Calculated properties

HSE06 gives Ga vacancy near the interface of coherently strained Al$_{0.5}$Ga$_{0.5}$N on GaN(0001) (Al$_{0.5}$Ga$_{0.5}$N side, 4.1 Å from interface 1, adjacent GaN (0001) with Ga polarity, 4 N bonded site) (remark: one site in one model; the defect moves or rebonds away from this site) a net spin magnetic moment in charge state +2 of 1 Bohr magnetons, a shortest distance between N atoms on opposite sides of the vacancy, charge state +2 of 1.43 Å and a maximum on-site spin moment from Hirshfeld partitioning, on N, charge state +2 of 0.59 Bohr magnetons.
HSE06 gives substitutional Fe–Te vacancy complex, with Fe at the Mo site, in freestanding monolayer 2H-MoTe$_2$ (remark: may be a broken-symmetry spin state; such sites, shapes and spins missed their lab check) a net spin polarization N_↑ − N_↓ in the +1 charge state of 5 Bohr magnetons, a net spin polarization N_↑ − N_↓ in the 0 charge state of 4 Bohr magnetons, a net spin polarization N_↑ − N_↓ in the -1 charge state of 3 Bohr magnetons and a net spin polarization N_↑ − N_↓ in the -2 charge state of 4 Bohr magnetons.
HSE06 predicts that V_As near the In$_{0.5}$Al$_{0.5}$As/In$_{0.5}$Ga$_{0.5}$As(001) interface, with the In$_{0.5}$Al$_{0.5}$As pseudomorphic (0.7 Å into the In0.5Ga0.5As from interface 1, at a site bonded to 1 Al + 1 Ga + 2 In) (remark: one site in one model) has a net spin magnetic moment in charge state 0 of 1 Bohr magnetons, a shortest distance between In atoms on opposite sides of the vacancy, charge state 0 of 3.02 Å and a maximum on-site spin moment from Hirshfeld partitioning, on Ga, charge state 0 of 0.34 Bohr magnetons.
HSE06 gives O vacancy with added S near the amorphous HfO$_2$/amorphous In$_2$O$_3$ interface (within non-crystalline In$_2$O$_3$, 6.5 Å from interface no. 1) (remark: one site in one model) a net spin magnetic moment in charge state +3 of 1 Bohr magnetons, a nearest-neighbour distance of the S atom (S–O), q = +3 of 1.595 Å, a partial charge of the sulfur atom from intrinsic atomic orbitals, charge state +3 of 0.52 e and a maximum on-site spin moment from Hirshfeld partitioning, on S, charge state +3 of 0.54 Bohr magnetons.